compound; symmetry; case; theory; remark; formation energy [eV]
Bi2Te2Se; R-3m; V(Bi)^{0}, 35 atoms per supercell, pure elements as reference; SevenNet-l3i5+D3(BJ) (machine-learned potential); -; 1.5
GeAsSe; -; V(As)^{0} in a sheet, 24 atoms per supercell, pure elements as reference; SevenNet-l3i5+D3(BJ) (machine-learned potential); -; 0.7
PbHgSTe; R3m; Pb(Hg)^{0}, 32 atoms per supercell, pure elements as reference; PBE+D3; doubtful: it includes the strain energy of another functional's geometry; 0.0
TiAl2; Cmcm; V(Ti)^{0}, supercell of 36 atoms, under titanium-rich conditions; PET-OMat-S (machine-learned potential); -; 2.3